First-principles data

PbAuSb [F-43m] by MS2 -> density of states within about 0.2 eV of the Fermi energy 0.301 states/eV per atom, Fermi velocity averaged over the Fermi surface 7.159 10⁵ m/s
Bi2In3Cu2 [C2/m], on the lattice of Cu2In3Sn2 by HSE12 -> density of states within about 0.2 eV of the Fermi energy 0.302 states/eV per atom
Pt3Co2IrMo2 [Pmm2] by vdW-DF-C09 -> density of states within about 0.2 eV of the Fermi energy 1.104 states/eV per atom, spin polarisation of the electronic states near the Fermi level -11.95 %, maximum local spin moment 1.556 Bohr magnetons
PtRh6Cr [P4/mmm] by PBEsol -> density of states within about 0.2 eV of the Fermi energy 1.161 states/eV per atom, spin polarisation of the electronic states near the Fermi level 9.99 %, VRH shear modulus G 164.0 GPa, Hill Young's modulus EH 412.3 GPa, elastic modulus C11 443.6 GPa, elastic modulus C12 217.4 GPa
Al4Cu3La2Mg [P-4m2], -3.6% biaxial strain in the (100) plane by PBEsol -> density of states within about 0.2 eV of the Fermi energy 0.634 states/eV per atom, strain-induced change in total energy 21.05 meV atom⁻¹, average in-plane stress (tensile positive) -5.613 GPa
CuCoY2 [P4/mmm] by v2-sregTM (remark: not the ground state) -> density of states within about 0.2 eV of the Fermi energy 0.679 states/eV per atom, Fermi velocity averaged over the Fermi surface 4.830 10⁵ m/s, spin polarisation of the electronic states near the Fermi level 7.37 %, maximum local spin moment 1.249 Bohr magnetons
ordered Y2Se0.5Te2.5 [C2/m], +2.4% biaxial strain in the (010) plane, other dimensions held by SG4 -> density of states within about 0.2 eV of the Fermi energy 0.142 states/eV per atom
BiAlS [Cmc2_1], -2% biaxial strain in the (001) plane by LDA -> density of states within about 0.2 eV of the Fermi energy 0.130 states/eV per atom